According to GGA-PBE, GeSi2O6 (space group C2) (+1% strain applied along the [001] axis) has an average volume per atom of 14 Å³/atom.
At the MACE-MPA-0 (machine-learned potential) level, Sn2GeSiO8 (space group Cmmm) (-1.2% uniaxial strain along [001]) shows an energy relative to the unstrained structure of 1.498 meV/atom and a tension-positive uniaxial stress of -3.761 GPa.
According to RPBE, Au4In7Bi (space group Amm2) (+0.8% (100) biaxial strain) (remark: doubtful) has an energy relative to the unstrained structure of 0.847 meV/atom.
According to r²SCAN, Ir2PtPdSi4 (space group Pm) (+0.8% (001) biaxial strain) has a longest Pt–neighbour distance in the first coordination sphere of 2.990 Å and a strain along the (001) plane normal of -0.675 %.
At the r²SCAN level, a sheet of Sb2Se2Te shows an electron effective mass of 0.12 mₑ.
According to GGA-PBEsol, CuAu-ordered InGaSb2 (space group P-4m2) (+1.8% [110]/[001] shear strain) (remark: without LO-TO splitting) has a highest optical phonon frequency at Γ of 201 cm-1.
According to HSE06@PBE, K2S (space group Pnma) has a calculated E_gap of 3.4 eV.
At the GGA-PBEsol level, Ba4Ti3O10 (space group Cmce) (+2.4% uniaxial strain along [010]) shows a lattice parameter along the a axis of 5.630 Å, a b-axis lattice constant of 5.771 Å, a c of 28.84 Å, a mass density of 6.046 g/cm³, an average nearest-neighbor distance of 2.123 Å and a minimum first-shell coordination distance d_min of Ba of 2.705 Å.